NiCp(NO) adsorbed on Ni-terminated δ-Ni2Si(100) (axes b < a < c) precovered with 22.9 Ni per nm², 1.05 nm² cell
functional: rev-vdW-DF2
d_min(Ni_ads-Ni_surf): 2.40 Å
minimum adsorbate–surface C–Ni distance: 2.01 Å
minimum adsorbate–surface N–Ni distance: 1.82 Å
maximum C–C bond distance in the adsorbate: 1.47 Å
longest Ni-C bond length in the adsorbate: 2.06 Å
d(Ni–N) in the adsorbate: 1.86 Å